GGA-PBEsol run on La2YFe2RuSi6 (C2/m) finished: volume = 18 Å³/atom